C (carbon) in Fd-3m, cubic, substitutional gadolinium atom, neutral charge state, 1 unpaired electron, defect concentration 1 × 10²⁰ cm⁻³ / r2SCAN + T-matrix and Boltzmann transport (remark: this method missed its lab check; leaves out scattering by the defect's spin or reorientation; the force constants are rough; its structure depends on the supercell's size) / drop in κ_lat at room temperature: 88 % / excess thermal resistivity at room temperature: 3.0 m K/kW